According to LAK, barium iron selenide (BaFe2Se3) in Pnma (remark: in its own antiferromagnetic order) has a magnetization M of 0.00 μ_B/atom.